Calculated properties

Q: What does r2SCAN+rVV10 give for orthorhombic CsRbGdLuO4 (No. 51)?
A: The magnetic moment is 0.00 μB/atom.

Task: estimate the the study of doping limits (r2SCAN+rVV10, against HSE06's band edges) result for monoclinic RhSbP (No. 14).
Answer: p-type doping limit above the valence-band top -0.87 eV and n-type doping limit below the conduction-band bottom -0.74 eV

Task: estimate the DFT-r2SCAN result for tetragonal KCa14B5N15 (No. 83) (remark: the magnetic order is undecided).
Answer: largest atomic moment 0.20 μB, magnetisation 0.02 T, size of the spin polarisation at Fermi level 75 % and lead of parallel spins over the best other order 0.0 meV per magnetic atom

Q: What does DFT-r2SCAN give for the (110) surface plane of cubic Ca4Al6O13 (No. 217)?
A: The surface energy is 1.34 J/m2.

Task: estimate the DFT-r2SCAN result for a neutral missing Pt atom (VPt) in orthorhombic Pt5Ga3 (No. 65).
Answer: change of the net moment by a vacancy 0.00 μB

Task: estimate the DFT-r2SCAN result for rhombohedral Ba3LaHf2Zr2O12 (No. 148).
Answer: formation energy -3.57 eV/atom

Task: estimate the DFT-HSE06 result for monoclinic BeB144O23 (No. 8).
Answer: calculated band gap 1.61 eV

Q: What does DFT-r2SCAN give for monoclinic MgAl2SnN4 (No. 7)?
A: The formation energy is -1.06 eV/atom.

Task: estimate the DFT-r2SCAN result for the (401) surface plane of orthorhombic Th5Pt2In4 (No. 55).
Answer: work function 3.40 eV

Task: estimate the DFT-r2SCAN result for KZn2Ta2F15 (R-3c).
Answer: formation energy -3.19 eV/atom

Q: What does r2SCAN+rVV10 give for tetragonal Ba7Cu2Bi (No. 100)?
A: The volume is 45.5 Å³/atom.

Q: What does DFT-r2SCAN give for the (112) surface plane of orthorhombic Ni5Al6 (No. 71) (NM calculation)?
A: The work function is 4.48 eV.

Q: What does DFT-r2SCAN give for tetragonal PdSn2 (No. 142)?
A: The density is 8.72 g/cm³, the energy above competing phases is 7 meV/atom, the cohesive energy is 3.87 eV/atom and the states at Fermi level is 0.34 per eV per atom.

Task: estimate the DFT-HSE06 result for tetragonal Ba2CuInO3Te (No. 129).
Answer: formation energy -1.85 eV/atom

Q: What does DFT-r2SCAN give for the (011) surface plane of monoclinic NaCaBiMoO6 (No. 4)?
A: The surface energy is 0.64 J/m2.

Task: estimate the r2SCAN+rVV10 result for the (013) surface plane of orthorhombic EuICl (No. 59) (remark: perhaps lowered by a distortion).
Answer: surface energy 0.12 J/m2

Q: What does r2SCAN+rVV10 give for tetragonal LiCuMgSiSe4 (No. 82)?
A: The bulk modulus is 53 GPa.

Task: estimate the DFT-HSE06 result for orthorhombic BiCu2SbSe2S2 (No. 31).
Answer: calculated band gap 1.36 eV

Q: What does DFT-HSE06 give for cubic MgSc2O4 (No. 227)?
A: The calculated band gap is 5.75 eV.

Task: estimate the r2SCAN+rVV10 result for hexagonal Ba2AgPb2AsTe3 (No. 187).
Answer: density 6.83 g/cm³ and cohesive energy 3.68 eV/atom

Q: What does r2SCAN+rVV10 give for tetragonal BaSr2PtBO2N (No. 129)?
A: The magnetic moment is 0.00 μB/atom.

Task: estimate the DFT-r2SCAN result for rhombohedral Ca3Mg3Al10Te20 (No. 146).
Answer: volume 32.7 Å³/atom

Task: estimate the r2SCAN+rVV10 result for triclinic Os2SiS3 (No. 2) (elements: metals).
Answer: energy of the cheapest swap of two unlike atoms 4.39 eV

Task: estimate the r2SCAN+U result for hexagonal elpasolite Cs2NaCrF6 (remark: the magnetic order is undecided).
Answer: largest atomic moment 2.42 μB, magnetisation 0.21 T and lead of parallel spins over the best other order 0.0 meV per magnetic atom

Q: What does DFT-r2SCAN give for tetragonal Li2CaAl4Te8 (No. 81)?
A: The volume is 33.4 Å³/atom.

Task: estimate the G₀W₀@r2SCAN (with r2SCAN's spin-orbit coupling added) result for hexagonal Cs3TeSe (No. 174).
Answer: calculated least direct gap by G0W0 with spin-orbit coupling 3.18 eV and calculated excess of the least direct gap over the band gap by G0W0 with spin-orbit coupling 0.18 eV

Task: estimate the r2SCAN+rVV10 result for tetragonal Rh3Pb3Bi4 (No. 140).
Answer: calculated band gap 0.00 eV

Q: What does DFT-r2SCAN give for the (21-31) surface plane of rhombohedral Ni13Pd3B (No. 166)?
A: The surface energy is 2.12 J/m2.

Task: estimate the r2SCAN+rVV10 result for monoclinic AlOsNF6 (No. 12).
Answer: formation energy -2.33 eV/atom

Task: estimate the DFT-r2SCAN result for the (11-20) surface of Sm3NiAl3Si2 (P-62m) (no spin).
Answer: surface energy 1.26 J/m2

Task: estimate the DFT-r2SCAN result for hexagonal Ti4GaGe (No. 187).
Answer: shear modulus 81 GPa and Young's modulus 201 GPa

Q: What does r2SCANh give for orthorhombic Mg16Hf16PN31 (No. 42)?
A: The volume is 11.3 Å³/atom.